Simulation summary

[AM05] PtPd in P-6m2: theoretical band gap = 0.0 eV
[HSE06] SnGa4Sb2Te in I-42m, external pressure of 2 GPa: theoretical band gap = 0.9 eV
[HSE06] AlBN2 in P3m1, external pressure of 4 GPa: theoretical band gap = 5.6 eV
[r2SCAN] In4GaPd in P4/mmm: theoretical band gap = 0.0 eV
[HISS] Cu2NiW in P4mm: theoretical band gap = 0.0 eV
[HSE06] zinc-blende gallium(III) arsenide, (110) in-plane biaxial strain of +2%: theoretical band gap = 1.0 eV [experimental value: unstrained GaAs (F-43m): band gap 1.5 eV (0 K)]
[HSE06] Sn2SeTe in Pmmn, on the lattice of Pb2SeTe: theoretical band gap = 0.3 eV
[GW (G₀W₀@HSE06)] LiO2Cl in Cmcm, external pressure of 2 GPa: theoretical band gap = 6.7 eV
[evGW@r2SCAN] ScAlO3 in Pmc21, on the lattice of YAlO3: theoretical band gap = 6.9 eV
[r2SCANh] CdZn2HgSSe3 in Cm, (001) in-plane biaxial strain of +0.75%: theoretical band gap = 1.3 eV
[evGW0@r2SCAN] CdZn2BeS4 in P-42m: theoretical band gap = 3.7 eV
[PBEsol0] ZrTlLiF6 in P312, (0001) in-plane biaxial strain of +1.5%: theoretical band gap = 7.6 eV
[HSE06] SrGa4 in I4/mmm: theoretical band gap = 0.0 eV
[optB88-vdW] Pt2YMg2 in I4/mmm: theoretical band gap = 0.0 eV
[HSE06] platinum digermanide (PtGe2) in Pnnm: theoretical band gap = 0.0 eV [experimental value: band gap 0 eV (metallic, no gap)]
[LDA] InPt2Sc in P4/mmm: theoretical band gap = 0.0 eV
[rVV10] Sc2SeTe2 in R-3m, +0.75% shear strain between [1-100] and [11-20]: theoretical band gap = 0.2 eV
[HSE06] PdNb2 in I4/mcm, -2.4% equibiaxial strain in (001), other strain components zero: theoretical band gap = 0.0 eV
[evGW0@r2SCAN] Ga3AlZn2O8 in R-3m: theoretical band gap = 5.5 eV
[DD-RSH-CAM] GaCuC4N4 in P-43m: theoretical band gap = 7.4 eV
[MS1] SrCuSn2Si in I4mm, on the lattice of SrPtSn2Si: theoretical band gap = 0.0 eV
[HSE06] SnTi4AgC2 in P-6m2: theoretical band gap = 0.0 eV
[HSE06] Al4GaPSb4 in R3m: theoretical band gap = 0.8 eV
[HSE06] Al3GaInP5 in R3m: theoretical band gap = 1.8 eV
[HSE06] ZnCd2Hg3Te6 in P3m1: theoretical band gap = 0.6 eV
[PBEsol+DMFT] NbTiN2 in I4_1/amd: theoretical band gap = 0.0 eV
[optPBE-vdW] PbCaSr2Te4 in P2/m: theoretical band gap = 2.2 eV
[HSE06] chalcopyrite copper gallium telluride in I-42d: theoretical band gap = 1.3 eV [experimental value: band gap 1.24 eV (chalcopyrite, direct)]
[LMBJ] Mo2AlInO8 in P-3m1, (0001) in-plane biaxial strain of -0.5%: theoretical band gap = 2.6 eV
[vdW-DF2] Ca3AsBrCl2 in P4/mmm, keeping the Ca3SbBrCl2 lattice: theoretical band gap = 1.9 eV
[HSE06] Nb2HfN in P4/nmm: theoretical band gap = 0.0 eV
[HISS] SnIn2Sb in R3m: theoretical band gap = 0.0 eV